Compound, Symmetry, System, Theory, Remark, Result
Sc2AlP, "Cmcm, orthorhombic", -, r2SCAN, -, softest optical mode frequency at q = 0 (negative if unstable) 85.08 1/cm
Rh2Pd3, I4/mmm, on the lattice of Rh2Ni3, r2SCAN+rVV10, -, calculated energy band gap 0.00 eV
Cs2Cu2Cl2IBr, "Amm2, orthorhombic", +3% uniaxial strain parallel to [001], HSE06, without LO-TO splitting, highest Γ-point phonon frequency 228 1/cm
Hf3ZrZn2In2, I4mm, -, PET-OMAD-S (machine-learned potential), -, polycrystalline transverse sound velocity 2.124 km s⁻¹; elastic-constant Debye temperature T_D 263.8 K